r2SCAN run on Na2LiRhCl6 (R3) finished: energy above the convex hull = 19 meV atom⁻¹, cohesion energy = 3.28 eV per atom, mass per unit volume = 2.59 g/cm^3
r2SCAN run on LaPtZn (P-62m) finished: Drude plasma energy ħΩ_p = 3.70 eV, root mean square (RMS) electron velocity on the Fermi surface = 3.93 ×10⁵ m/s, ρ·λ = 15.4 ×10⁻¹⁶ Ω m², lowest plasma frequency ωp = 3.25 eV, plasma frequency along the direction where it is highest = 4.47 eV, best-axis ρλ = 10.7 ×10⁻¹⁶ Ω m²